DFT results

[rev-vdW-DF2//r2SCAN+rVV10] amorphous SiO2 with 4.1 OH/nm², reaction [CHO2]* + MoCl5 → Cl* + [CHO2]MoCl4 at a full inhibitor layer of HCOOH (bound by HCOOH + OH* → CHO2* + H2O; 4.1 per nm²), A = 1.45 nm² per cell (remark: not checked against measurements; an unconfirmed saddle; one patch of a glass that a learned potential made; the slab has a lower form): apparent activation energy relative to the separated reactants = 0.33 eV, activation energy E_a referenced to the adsorbed state = 1.14 eV
[r2SCAN+rVV10//rev-vdW-DF2] the reaction Ru(OH)* + H* → Ru* + H2O* on Ru(10-11) (remark: the same calculation in rev-vdW-DF2 missed its lab check; the saddle is only one stage's, and another may be higher; DFT didn't follow the whole path): barrier height from the separately adsorbed reactants = 1.56 eV